NaAg3Sr2S4 (No. 8)
functional: PBEsol
hole mass (harmonic mean over directions): 0.429 m_e
shear modulus (Hill average): 27.01 GPa
Young's modulus (Hill average): 70.06 GPa
highest zone-centre vibration of the computed cell: 280.0 cm⁻¹
Poisson's ratio (Hill average): 0.297
longitudinal speed of sound in a polycrystal: 4.345 km/s

KNa4I5 (No. 166)
functional: LDA
hole mass (harmonic mean over directions): 0.769 m_e

LiGaSe2 (No. 115)
functional: r²SCAN
remark: doubtful
hole mass (harmonic mean over directions): 0.525 m_e

Cd3Mg3S2Se4 (No. 156)
functional: vdW-DF3-opt1
hole mass (harmonic mean over directions): 0.450 m_e

Ca4SbCl5 (No. 71)
functional: BLYP
hole mass (harmonic mean over directions): 0.597 m_e

RbLaSeTe (No. 160)
functional: mBJ
hole mass (harmonic mean over directions): 0.859 m_e

SrGeAs2O8 (No. 12)
functional: AM05
remark: doubtful
hole mass (harmonic mean over directions): 2.029 m_e

Tl2HSeBr (P21/m)
functional: r²SCAN
hole mass (harmonic mean over directions): 0.866 m_e
highest zone-centre vibration of the computed cell: 2342 cm⁻¹

Hf2Ir2BiSb (P-4m2)
functional: LDA
hole mass (harmonic mean over directions): 0.193 m_e
shear modulus (Hill average): 69.80 GPa
Young's modulus (Hill average): 184.2 GPa
elastic constant C11: 265.4 GPa
elastic constant C12: 119.7 GPa

HfPbGe2O8 (No. 47)
functional: PBEsol
hole mass (harmonic mean over directions): 1.584 m_e
shear modulus (Hill average): 91.52 GPa
Young's modulus (Hill average): 238.3 GPa
Poisson's ratio (Hill average): 0.302
longitudinal speed of sound in a polycrystal: 6.332 km/s

CsAcF4 (No. 123)
functional: WC
remark: doubtful
hole mass (harmonic mean over directions): 3.224 m_e

Si2TeS3 (No. 5)
functional: TASK
hole mass (harmonic mean over directions): 1.699 m_e

KBaBO3 (C2/m)
functional: HSE06
remark: doubtful
hole mass (harmonic mean over directions): 3.713 m_e

Be2SnGeP2As2 (C2)
functional: TPSS
hole mass (harmonic mean over directions): 0.206 m_e

ZrSnPtS6 (P3m1)
functional: optPBE-vdW
hole mass (harmonic mean over directions): 1.482 m_e
shear modulus (Hill average): 22.50 GPa
Young's modulus (Hill average): 55.56 GPa
elastic constant C11: 138.2 GPa
elastic constant C12: 33.81 GPa

Pt4I5Br3 (P1)
functional: r²SCAN
remark: doubtful
hole mass (harmonic mean over directions): 2.267 m_e

Ba3Sc2ZrS5O4 (No. 1)
functional: HSE06
hole mass (harmonic mean over directions): 0.849 m_e

K2NaAu3C6 (C2/m)
functional: WC
hole mass (harmonic mean over directions): 0.785 m_e

CaMg2ZnBi2N6 (No. 1)
functional: r²SCAN
remark: doubtful
hole mass (harmonic mean over directions): 0.409 m_e

Cd3Zn2Se3STe (No. 8)
functional: optB88-vdW
remark: doubtful: the gap is so narrow that the bands may be inverted
hole mass (harmonic mean over directions): 0.534 m_e

CsHHfF6 (No. 1)
functional: HSE12
remark: doubtful
hole mass (harmonic mean over directions): 7.511 m_e

SrAg2GeS3Se (No. 1)
functional: PBEsol
remark: doubtful: the gap is so narrow that the bands may be inverted
hole mass (harmonic mean over directions): 0.366 m_e

Pb2HgSe2Te (No. 164)
functional: r²SCAN
remark: doubtful: the gap is so narrow that the bands may be inverted
hole mass (harmonic mean over directions): 0.562 m_e

K2SrGeCl6 (No. 146)
functional: PBEsol
remark: doubtful
hole mass (harmonic mean over directions): 1.334 m_e